Computed values

Formula & Symmetry & Case & Theory & ΔE vs. the undeformed cell [meV per atom] & Average in-plane normal stress (+ tensile, − compressive) [GPa] \\
\hline
TiCu$_{2}$Ag$_{2}$Te$_{4}$ & I-42m, no. 121 & (001) biaxial strain, ε$_{∥}$ = +1.5%, ε$_{⊥}$ = 0 & DFT-PBEsol & 3.856 & 1.561 \\
LuYO$_{3}$ & Pnma, no. 62 & (001) biaxial strain, ε$_{∥}$ = +4.5%, ε$_{⊥}$ = 0 & DFT-PBEsol & 56.42 & 13.60 \\